Simulation summary

HfGeSi2O8 (I-4m2), biaxially strained by -3% in the (001) plane, cell otherwise fixed by LAK → computed band gap 3.26 eV
ordered BiSbSe0.5Te2.5 (Cm) by HSE06@PBE → computed band gap 0.27 eV
GeCl2 (P-3m1) by LDA+U → computed band gap 2.09 eV
ordered Sn0.125Ge0.125Si0.75 (P-42m), pressure: 0.5 GPa by GW (G0W0 from PBE) → computed band gap 0.54 eV